Computed values

formula  case  method  remark  H<sub>2</sub>O adsorption energy per cell relative to the bare film (negative = favorable) [eV]
polar o-phase (Pca21) HfO<sub>2</sub> (011) film with 8 layers of metal ions and vacuum on both sides  polar along c, each face carrying 4 H<sub>2</sub>O per 37 Å² cell, with 1 H⁺ fewer on the positive face and 1 more on the negative face  PBEsol on r2SCAN+rVV10 geometries  not checked against measurements; the bare film is only metastable  -10.871